a parallel bilayer of H-WTe2 on GaS in AbbA CaC stacking, sites lettered from the bottom, anions in capitals, strained to a common lattice by r2SCAN+rVV10 (remark: not checked against measurements) => energy relative to AbbA BcB stacking -11.5 meV per unit cell, interlayer distance between facing atomic planes 3.370 Å, electrostatic potential difference (vacuum above minus vacuum below) 12.7 mV, interlayer shear frequency ωS in the rigid-layer model 15.5 cm⁻¹, rigid-layer breathing mode frequency 26.1 cm⁻¹, electron transfer from the bottom layer to the top layer -1.06 ×10¹² cm⁻²